Calculated properties

crystal	symmetry	theory	result
Cs2AgAuBr2Cl4	I4/mmm, #139	r2SCAN+rVV10	DOS effective mass md* of the conduction band 2.5 mₑ; effective density of states in the conduction band at 300 K 9.8e+19 per cm³; energy offset of the second conduction band from the first 3.18 eV; effective mass of a hole (m*h) 0.48 mₑ; mh* (DOS) 1.3 mₑ; effective valence band density of states (300 K) 3.8e+19 per cm³
NaUO(PO4)	C2/c	r2SCAN+U	DOS effective mass md* of the conduction band 11 mₑ; effective density of states in the conduction band at 300 K 9.3e+20 per cm³; spacing of the two lowest conduction bands in the spin channel of the CBM 0.03 eV; mh* (DOS) 26 mₑ; effective valence band density of states (300 K) 3.3e+21 per cm³; E(VB) − E(VB−1) in the spin channel of the valence-band maximum 0.09 eV
Na3ScTi2Se6 (sodium scandium titanium selenide)	C2/m, #12	r²SCAN	DOS effective mass md* of the conduction band 2.3 mₑ; effective density of states in the conduction band at 300 K 8.9e+19 per cm³; spacing of the two lowest conduction bands in the spin channel of the CBM 0.08 eV; effective mass of a hole (m*h) 16 mₑ; mh* (DOS) 12 mₑ; effective valence band density of states (300 K) 1.1e+21 per cm³
ScP2O7	P2_1, #4	r²SCAN	DOS effective mass md* of the conduction band 9.3 mₑ; effective density of states in the conduction band at 300 K 7.1e+20 per cm³; spacing of the two lowest conduction bands in the spin channel of the CBM 0.00 eV; effective mass of a hole (m*h) 5.3 mₑ; mh* (DOS) 3.7 mₑ; effective valence band density of states (300 K) 1.8e+20 per cm³
Na3LiZr2O6 (sodium lithium zirconium oxide)	C2/m, #12	r²SCAN	DOS effective mass md* of the conduction band 1.6 mₑ; effective density of states in the conduction band at 300 K 5e+19 per cm³; energy offset of the second conduction band from the first 0.41 eV; effective mass of a hole (m*h) 3.8 mₑ; mh* (DOS) 9.3 mₑ; effective valence band density of states (300 K) 7.1e+20 per cm³
LiBaCeBr6 (lithium barium cerium bromide)	P-31c, #163	r2SCAN+U	DOS effective mass md* of the conduction band 30 mₑ; effective density of states in the conduction band at 300 K 4.1e+21 per cm³; spacing of the two lowest conduction bands in the spin channel of the CBM 0.00 eV; spin splitting between the conduction band edges 0.86 eV; mh* (DOS) 24 mₑ; effective valence band density of states (300 K) 3e+21 per cm³
Na2LiBe2H7 (sodium lithium beryllium hydride)	P-42_1m, #113	r²SCAN	DOS effective mass md* of the conduction band 2.3 mₑ; effective density of states in the conduction band at 300 K 8.9e+19 per cm³; energy offset of the second conduction band from the first 0.00 eV; effective mass of a hole (m*h) 2.2 mₑ; mh* (DOS) 6.4 mₑ; effective valence band density of states (300 K) 4.1e+20 per cm³
LaSb3S6	P2_1/m, #11	r2SCAN+rVV10	DOS effective mass md* of the conduction band 0.83 mₑ; effective density of states in the conduction band at 300 K 1.9e+19 per cm³; energy offset of the second conduction band from the first 0.38 eV; effective mass of a hole (m*h) 1.4 mₑ; mh* (DOS) 1.9 mₑ; effective valence band density of states (300 K) 6.7e+19 per cm³